Simulation summary

Q: What does DFT (r2SCAN) give for NaZnP in Pnma?
A: The electron effective mass is 0.48 m_e.

Task: estimate the DFT (r2SCAN) result for glaserite-type Tl2MoO4 in P-3m1.
Answer: electron effective mass 2.15 m_e

Q: What does r2SCAN+D4 give for GaTeI in P2_1/c?
A: The electron effective mass is 0.71 m_e.

Task: estimate the DFT (r2SCAN) result for TlLiSe in Pnma.
Answer: electron effective mass 0.38 m_e

Task: estimate the HSE06 with spin-orbit coupling where it matters result for K2PtCl6-type HfRb2Cl6 (carriers: electrons).
Answer: electron effective mass 2.09 m_e

Q: What does r2SCAN+rVV10 give for Zn3Se2Br2 in P-4m2?
A: The electron effective mass is 0.21 m_e.

Task: estimate the r2SCAN+D4 result for Lu2CBr2 in R-3m.
Answer: electron effective mass 0.51 m_e

Q: What does DFT (r2SCAN) give for In2BaPoO6 in R3?
A: The electron effective mass is 1.42 m_e.

Q: What does DFT (r2SCAN) give for AuAg3Br4 in P-42m?
A: The electron effective mass is 0.25 m_e.

Q: What does DFT (r2SCAN) give for CdNa2GeO4 in Pc?
A: The electron effective mass is 0.39 m_e.

Task: estimate the r2SCAN+rVV10 result for GaTeBr in Pnnm.
Answer: electron effective mass 0.46 m_e

Q: What does r2SCAN+rVV10 give for CuTeI in P2_1/c?
A: The electron effective mass is 0.52 m_e.

Q: What does DFT (r2SCAN) give for ScOCl in R-3m?
A: The electron effective mass is 1.65 m_e.

Task: estimate the DFT (r2SCAN) result for Zn2P2Se6 in P-31c.
Answer: electron effective mass 0.21 m_e

Q: What does DFT (r2SCAN) give for GaZn2SbO6 in R3?
A: The electron effective mass is 0.26 m_e.

Q: What does DFT (r2SCAN) give for Ruddlesden-Popper PbBa2O4?
A: The electron effective mass is 0.48 m_e.